First-principles data

At the DFT-PBEsol level, 4Hb-TaSe2 (P63/mmc) (biaxial ε∥ = +2.4%, (10-10) plane) shows a density of states within about 0.4 eV of the Fermi level of 0.560 states/eV per atom.

At the DFT (r2SCAN) level, trigonal CaYZn2Ga2 (P-3m1) (biaxial ε∥ = +1%, (0001) plane) shows a density of states within about 0.2 eV of the Fermi level of 0.371 states/eV per atom, an energy relative to the unstrained cell of 1.855 meV/atom and a mean in-plane stress, positive in tension of 1.432 GPa.